Simulation summary

Within r2SCAN meta-GGA, the H_i-Al_Si complex in c-silicon (charge 0, Cs symmetry, local vibrational mode: the highest of 2, mainly a stretch of Si-H) (remark: rough, as the stretch pulls hard on its neighbours) is found to have an ω_harm of 2242 cm-1, a harmonic frequency calculated in the 64-atom host supercell with one k-point of 2178 cm-1 and a harmonic wavenumber with deuterium substituted for the hydrogen atom of the defect of 1601 cm-1. A gain peak (mostly the antisymmetric Si-O stretch of O bonded to two Si) in the infrared difference spectrum (after less before, reacting groups only, field normal to the surface, 20 cm-1 line width) of the step O-H* + Si(nPr)Cl3 → O-SiCl3* + C3H8 on α-cristobalite SiO2(101) with 4.9 single silanols per nm² (1.6 nm² cell) was studied in r²SCAN+rVV10 (remark: such values missed their lab check in r2SCAN+rVV10; the product may have lower forms), where its harmonic vibrational wavenumber ν̃ equals 1125 cm-1.